DFT results

| Formula | Case | Theory | Energy of mixing from Sn2SiGeSe8 and Sn2SiGeS8 as such sheets [meV/atom] |
|---|---|---|---|
| Sn2SiGeSe4S4 | atomically thin sheet | PBEsol+D3(BJ) | -1.106 |